With GGA-PBE, we obtain for Sb₂B₄O₉ (No. 1) a density of 1.46 g/cm³, an energy above competing phases of 25 meV/atom and a cohesive energy of 5.91 eV/atom. Calculations on CrVWO₆ (No. 102) with r2SCAN+U yield a density of 6.71 g/cm³ and an energy above competing phases of -2 meV/atom.